## Zn in fcc Rh: grain-boundary diffusion, Σ9 (221)[1-10] symmetric tilt
RPBE results
remark: the same calculation in r2SCAN missed its lab check
energy of substitutional Zn relative to the lowest-energy Zn configuration there: 0.00 eV
relative energy of the substitutional Zn–vacancy pair on Rh sites, referenced to the most stable Zn state there: 0.91 eV
energy of the Zn interstitial/interstitialcy relative to the lowest-energy Zn configuration there: 1.13 eV